compound, symmetry, case, theory, remark, calculated energy band gap [eV], measured
Mg3HgTe4, Amm2, -, HSE06, -, 1.72, -
Cu3Ni, I4/mmm, -, r2SCAN, -, 0.00, "Cu0.75Ni0.25 (alloy, Fm-3m): band gap = 0 eV (metallic, no gap)"
AlPt2, Fm-3m, fixed Au2Al cell, LDA, -, 0.00, -
Be5Zr, P6/mmm, -, PBEsol, -, 0.00, -
W3N2, R-3m, -, HSE06, -, 0.00, -
In2Al3Sb5, R3m, -, HSE06, -, 1.25, -
Au2BaO2, I41/amd, -, mTASK, -, 2.77, -
LaBaS2F, P4/nmm, -1% biaxial strain parallel to (100), revPBE0, -, 2.11, -
Cu2SrO2, I41/amd, +1.6% axial strain along [110] at fixed cross-section, optB86b-vdW, -, 1.88, Cu2SrO2 (I41/amd): band gap = 3.2 eV (p-type)
CuPtTe4, P2/m, -, r2SCAN+D3(BJ)-ATM, -, 0.00, -
La2AlInO6, R-3, -, HSE06, -, 5.93, -
Zn2Ca3P4, C2/m, -, GAM, -, 0.00, -
W4Pt, R-3m, -, PBEsol, -, 0.00, -
Pt3Ti3Ge2C, I-4m2, -, HSEsol, -, 1.31, -
indium monosulfide, Fmm2, -, HSE06+D3, -, 1.83, "InS (β, orthorhombic, Pnnm): band gap = 2.07 eV (indirect)"
Sb4S3SeTe2, R3m, sheared by +5.4% between the [11-20] and [1-100] axes, r2SCAN+D3(BJ), doubtful: the gap is so narrow that the bands may be crossed or inverted, 0.14, -
AuSb, I4/mmm, -, WC, -, 0.00, -
CaZn2PBr3, Pm, -, HSE06, -, 2.71, -
GaIn4P3Sb2, R3m, pressurized to 8 GPa, HSE06, -, 0.00, -
Sr5MgO6, C2/m, +2% biaxial strain in the (100) plane, MVS, -, 4.02, -
anatase-type SnO2, I41/amd, -, r2SCAN50, -, 6.97, SnO2 (P42/mnm): band gap = 3.6 eV (bulk)
HfNbCSn, P63mc, -, HSE06, -, 0.00, -
Zn3CdTe4, R3m, -, HSE06, -, 1.93, -
TaW3, Pm-3n, -, HSEsol, -, 0.00, -